Computed values

When an anatase cell of 16 TiO2 units with lead replacing 1 of the titanium atoms and 2 H in the interstices (lowest arrangement found, stress-free, space group C2, the ideal anatase cell's axes a ≤ b) is calculated with GGA-PBEsol (remark: the same calculation in PBEsol on the r2SCAN+rVV10 structure missed its lab check), the high-frequency dielectric constant along a is 6.49, the ε_∞ (E ∥ b) is 6.49 and the ε_∞ (E ∥ c) is 6.10.

When B1 SrO with 1 substitutional Ba on the Sr sublattice per 16-formula-unit supercell (stress-free, space group Im-3m, pseudocubic axes a ≤ b ≤ c) is calculated with GGA-PBEsol (remark: the same calculation in PBEsol on the r2SCAN+rVV10 structure missed its lab check), the high-frequency dielectric constant along a is 3.90, the ε_∞ (E ∥ b) is 3.90 and the ε_∞ (E ∥ c) is 3.90.

When (Sr, Zr) co-substituted perovskite BaTiO3 (2 Sr on Ba sites and 2 Zr on Ti sites per 8 formula units) (one quasi-random cell, stress-free, space group Cm, pseudocubic axes a ≤ b ≤ c) is calculated with PBEsol on r²SCAN+rVV10 geometries (remark: this method missed its lab check), the high-frequency dielectric constant along a is 5.57, the ε_∞ (E ∥ b) is 5.57 and the ε_∞ (E ∥ c) is 5.27.

We ran PBEsol on r²SCAN+rVV10 geometries on a (111) superlattice of perovskite CaTiO3 and CaZrO3 (2 and 2 cation planes in turn, stress-free, space group Pc, pseudocubic axes a ≤ b ≤ c) (remark: this method missed its lab check) and found that its high-frequency dielectric constant along a is 5.36, its ε_∞ (E ∥ b) is 5.41 and its ε_∞ (E ∥ c) is 5.41.